DFT results

Within r²SCAN+rVV10, Sr3Pu2HfAs6 (space group C2/m) is found to have a VB1–VB2 splitting in the spin channel of the VBM of 0.15 eV.